compound	symmetry	system	functional	result
SrCa(O2)2	C2/m, no. 12	-	r²SCAN	formation energy per atom -2.1 eV/atom
Cs2PtTe2 (231) surface	C2/m, no. 12	-	r²SCAN+rVV10	surface energy 0.4 J/m2
Ta35AgTe5Se5	P4	-	r²SCAN+rVV10	average volume per atom 20 Å^3/atom
CaAs2O6	P-31m, no. 162	-	HSE	magnetic moment 0.0 μ_B/atom
Ta3Re3N (311) surface	Fd-3m, no. 227	-	r²SCAN	surface energy 2.9 J/m2
RePt2 (013) surface	Immm, no. 71	-	r²SCAN	surface energy 2.3 J/m2
Sm3Al3V2O12	Ia-3d, no. 230	-	r²SCAN	average volume per atom 12 Å^3/atom
K2Pd6Si	Fm-3m	(111) surface	RPBE	adsorption energy of atomic oxygen at the GGA-RPBE level 0.66 eV; RPBE-calculated adsorption energy E_ads for CO -1.76 eV; DFT-RPBE adsorption energy of atomic oxygen minus that of CO 2.42 eV